First-principles data

PBEsol on HSE06 geometries run on gallium mononitride (GaN), Li_Ga, charge 0, spin 1, about Cs symmetry, nucleus: Ga with 4 N at 1.94 to 1.95 Å, 3.54 Å from the atom with the most spin (remark: the isotropic part lacks core polarization) finished: ⁶⁹Ga isotropic hyperfine coupling = -7.77 MHz, Ga-69 dipolar hyperfine constant A_dip (A∥ = A_iso + 2A_dip) = 0.25 MHz